First-principles data

Compound & Space group & Method & Bulk modulus [GPa] \\
\hline
NaZnGe & P2$_{1}$/c, No. 14 & DFT (r2SCAN) & 40 \\
TaRhP & Pnma & DFT (r2SCAN) & 259 \\
Sr$_{24}$FeIr$_{7}$O$_{48}$ & P$\bar{1}$, No. 2 & DFT (r2SCAN) & 104 \\
ZnSnSbAs & Cc, No. 9 & r2SCAN+rVV10 & 57 \\
ScPtGe & Pnma, No. 62 & DFT (r2SCAN) & 148 \\
AgMg$_{2}$F$_{5}$ & Cmcm, No. 63 & DFT (r2SCAN) & 77 \\
KPrO$_{2}$ & R$\bar{3}$m, No. 166 & DFT (r2SCAN) & 75 \\
TmSb & Fm-3m & DFT (r2SCAN) & 68 \\
TiNiIr2 & P4/mmm & DFT (r2SCAN) & 281 \\
CdAs$_{2}$ & Pna2$_{1}$, No. 33 & r2SCAN+rVV10 & 53 \\
YNi$_{5}$Si$_{3}$ & Pnma, No. 62 & DFT (r2SCAN) & 178 \\
ZrIn & P4/mmm, No. 123 & DFT (r2SCAN) & 101 \\